DFT results

Task: estimate the PBEsol result for hexagonal PdKCsGe₂ in P6̄m2.
Answer: volume 41 A^3/atom

Q: What does r2SCAN give for SrCaAl in P4/nmm?
A: The near-Fermi-level density of states (DOS, window half-width ≈ 0.2 eV) is 0.874 states/eV per atom.

Q: What does PBEsol0+SOC give for rhombohedral Ga₂In₃P₃Sb₂ in R3m (uniaxial [11̄00] strain of +1%)?
A: The volume is 26 A^3/atom.

Task: estimate the HSE12 result for monoclinic PtSr₂I in P2₁/m.
Answer: volume 33 A^3/atom

Q: What does r2SCAN give for tetragonal In₂La₄CaSrN₂ in I4/mmm (uniaxial [110] strain of +3.6%)?
A: The near-Fermi-level density of states (DOS, window half-width ≈ 0.2 eV) is 0.367 states/eV per atom, the energy relative to the unstrained structure is 10.20 meV atom⁻¹ and the uniaxial stress (+ tensile, − compressive) is 3.305 GPa.

Q: What does PET-OMAD-S (machine-learned potential) give for BeAg2SnTe4 in I-42m (+0.75% shear strain between [100] and [001])?
A: The softest optical mode frequency at q = 0 (negative if unstable) is 41.05 cm-1.

Q: What does r2SCAN+SOC give for rhombohedral Al₃GaNb₂ in R3̄m (pressure: 6 GPa)?
A: The computed band-gap energy is 0.0 eV.

Task: estimate the HSE06 result for Ba2TiSnO6 in Fm-3m.
Answer: ω_max(Γ) of the simulation cell 774.5 cm-1

Task: estimate the SevenNet-l3i5 (machine-learned potential) result for rhombohedral Pb₃Pt₂Se₂Te₃ in R3m (remark: without LO-TO splitting).
Answer: highest Γ-point phonon frequency 147 cm-1

Task: estimate the optB88-vdW result for AcScSeO6 in P312.
Answer: electron effective mass 0.57 m0

Q: What does HSE12 give for tetragonal Pt₆MoZn in P4/mmm?
A: The near-Fermi-level density of states (DOS, window half-width ≈ 0.2 eV) is 0.391 states/eV per atom.

Q: What does MACE-MPA-0 (machine-learned potential) give for CsRbK2ZnAs2 in R3m?
A: The volume is 42 A^3/atom.

Q: What does r2SCAN give for trirutile-type Bi₂MgO₆ (remark: without LO-TO splitting)?
A: The highest Γ-point phonon frequency is 675 cm-1.

Q: What does PBEsol give for monoclinic WSrMg₂O₆ in C2/m?
A: The volume is 13 A^3/atom.

Task: estimate the r2SCAN result for Sc4Ta4Sn3Ge in I4mm.
Answer: near-Fermi-level density of states (DOS, window half-width ≈ 0.4 eV) 0.703 states/eV per atom

Q: What does LAK give for hexagonal SiGe in P6̄m2?
A: The volume is 22 A^3/atom.